With HSE06 on r²SCAN geometries, we obtain for an O atom (bonded to 1 In and 2 Ga; 3.30 Å from the defect) at an O vacancy (charge +2; the missing O was bonded to 3 In and 1 Ga; nearest metals In at 2.0 Å, Ga at 2.2 Å, In at 2.4 Å, In at 2.8 Å and Zn at 3.5 Å) in amorphous InGaZnO4 of low density (4.75 g/cm³) (remark: such values missed their lab check; a learned potential made the glass) a ¹⁷O quadrupole coupling constant (C_Q) of 4.78 MHz.

Calculations on an O atom (bonded to 2 In and 2 Zn at 2.02 to 2.36 Å) in amorphous In-Ga-Zn oxide (In:Ga:Zn = 5:1:6) (defect-free, quenched sample 4) with LAK on r²SCAN geometries (remark: such values missed their lab check; a learned potential made the glass; the sign means little, as η is near 1) yield a ¹⁷O quadrupole coupling constant (C_Q) of -2.35 MHz.